Simulation summary

Crystal; Symmetry; Theory; Electron work function [eV]
(132)-oriented CrRh6Ga5 surface; Cmmm; DFT (r2SCAN); 4.80